Formula  Symmetry  System  Functional  Remark  Result
Ba2ZrTiN4  P4mm  C substituting for N (next to 1 Zr), 1 in 16  PBEsol+SOC  doubtful  net spin moment of the cell 0.996 μB
K3YV2O8  P-3m1  Cl substituting for O (2-fold site), 12.5% Cl  r2SCAN  -  net spin moment of the cell 1 μB; largest spin moment on one atom 0.926 μB
O1-NiO2  P-3m1  Cd_Ni center, Cd doping level: 5.56%  r2SCAN+rVV10  -  net spin moment of the cell 2 μB; largest spin moment on one atom 0.292 μB
monoclinic Hf3PtS8  C2/m  Bi_S center (site 3 of 4), 1 in every 24 substituted  PBEsol  doubtful: the k-mesh, or the interpolation on it, may be too coarse  net spin moment of the cell 0.333 μB; largest spin moment on one atom 0.166 μB
akimotoite (MgSiO3)  R-3  Au substituting for Si, 25% Au  LDA  -  net spin moment of the cell 1 μB; largest spin moment on one atom 0.364 μB
In2S3  R-3c  Ti substituting for In, 1 in 16  r2SCAN  doubtful: the run may have ended in a false, metastable or unconverged electronic or spin state  net spin moment of the cell 0.926 μB; largest spin moment on one atom 0.741 μB
cubic Ca6TiO8  Fm-3m  N_O center (5-fold site), N doping level: 12.5%  LDA  -  net spin moment of the cell 1 μB
tetragonal Pd2OCl2  I41/amd  neutral Vac_Pd center, supercell size: 30 atoms  PBEsol  doubtful: the moment doesn't fit the electron count, so bands are partly filled on this k-mesh  net spin moment of the cell 1.766 μB; largest spin moment on one atom 0.307 μB
tetragonal BaMoO4  -  Er_Mo center, 1 in every 4 substituted  PBEsol  -  net spin moment of the cell 6 μB; largest spin moment on one atom 3.136 μB
triclinic SiGe3N4O2  P1  neutral Vac_N center (site 4 of 4), supercell size: 30 atoms  r2SCAN  -  net spin moment of the cell 1 μB; largest spin moment on one atom 0.247 μB
rock-salt RbBr  Fm-3m  S_Br center, 1 in every 16 substituted  r2SCAN  -  net spin moment of the cell 0.997 μB; largest spin moment on one atom 0.523 μB
monoclinic SrWO4  C2/c  vanadium on the strontium site, 1 in every 4 substituted  optPBE-vdW  -  net spin moment of the cell 3 μB; largest spin moment on one atom 2.590 μB
rhombohedral V2CrGaO6  R3  neutral interstitial vanadium, supercell size: 40 atoms  r2SCAN+rVV10  -  net spin moment of the cell 9 μB; largest spin moment on one atom 2.373 μB
orthorhombic Cs2RbOCl  Cmcm  P_O center, 1 in every 6 substituted  r2SCAN  -  net spin moment of the cell 1 μB
L12 Ni3Fe  Pm-3m  Cd substituting for Ni, 1 in 24  AM05  doubtful  net spin moment of the cell 36.36 μB
Ag2CuAlSe4  I-4  Co substituting for Cu, 1 in 4  EV93  doubtful  net spin moment of the cell 1.541 μB
wurtzite BN  -  Cu substituting for B, substitution level 1/24  LDA+U  -  net spin moment of the cell 2 μB; largest spin moment on one atom 0.648 μB
rhombohedral CaTiO3  R-3  F_O center, 1 in every 24 substituted  r2SCAN+D3(BJ)-ATM  -  net spin moment of the cell 1 μB; largest spin moment on one atom 0.489 μB
rhombohedral HfSeH2  R3m  neutral Vac_H center (site 2 of 2), supercell size: 32 atoms  r2SCAN  doubtful: the moment doesn't fit the electron count, so bands are partly filled on this k-mesh  net spin moment of the cell 0.778 μB; largest spin moment on one atom 0.055 μB
trigonal Ru3Co6Cu5  P3m1  Au_Ru center (site 2 of 3), Au doping level: 16.7%  PBEsol  doubtful: the result may have an error that comes from the set-up or the analysis  net spin moment of the cell 14.88 μB
trigonal Hf2SnS4Se2  P-3m1  P_Se center, 1 in every 8 substituted  LDA  doubtful  net spin moment of the cell 0.431 μB; largest spin moment on one atom 0.108 μB
CuMoO4-III  -  Cl_O center (next to 1 Cu and 2 Mo), Cl doping level: 12.5%  r2SCAN  not the ground state  net spin moment of the cell 1 μB; largest spin moment on one atom 0.523 μB
LiLa2FeO6  R-3  neutral Fe-on-La antisite, 40-atom cell  PBEsol  not the ground state  net spin moment of the cell 17 μB; largest spin moment on one atom 3.828 μB
monoclinic RbGaCr2O8  C2/m  Nb_Cr center, 1 in every 6 substituted  TASK  -  net spin moment of the cell 0.996 μB; largest spin moment on one atom 0.751 μB
trigonal RaSb2O6  P-31m  Ge_Sb center, 1 in every 12 substituted  PBEsol  doubtful: the cell isn't fully relaxed  net spin moment of the cell 1 μB; largest spin moment on one atom 0.115 μB
trigonal Nb2WMoSe8  P3m1  vanadium on the niobium site (site 1 of 2), 1 in every 8 substituted  HSE06  -  net spin moment of the cell 0.017 μB; largest spin moment on one atom 1.748 μB
Sc4N2Se3  C2/m  neutral Sc vacancy (11-fold site), 27-atom cell  PBEsol  doubtful  net spin moment of the cell 0.915 μB
rhombohedral CdCN2  R-3m  Ti_Cd center, 1 in every 16 substituted  PBEsol+SOC  -  net spin moment of the cell 2 μB; largest spin moment on one atom 1.349 μB; largest orbital moment on one atom, in size 0.030 μB
In2Ga2SSe3  P1  As substituting for S (site 2 of 2), 1 in 4  HSE06+D3(BJ)  doubtful  net spin moment of the cell 0.500 μB; largest spin moment on one atom 0.146 μB
Zn2SiO4-II  -  W_Si center, 1 in every 4 substituted  PBEsol  doubtful: the moment doesn't fit the electron count, so bands are partly filled on this k-mesh  net spin moment of the cell 1.482 μB; largest spin moment on one atom 0.582 μB
Cd5Zn5S8Se2  Cm  neutral Zn vacancy (site 5 of 5), 40-atom cell  SOGGA  doubtful: the moment doesn't fit the electron count, so bands are partly filled on this k-mesh  net spin moment of the cell 0.903 μB; largest spin moment on one atom 0.141 μB
orthorhombic MgZnO2  Cmmm  N_O center (site 3 of 4), 1 in every 12 substituted  r2SCAN+D3(BJ)  doubtful: the moment doesn't fit the electron count, so bands are partly filled on this k-mesh  net spin moment of the cell 0.875 μB; largest spin moment on one atom 0.371 μB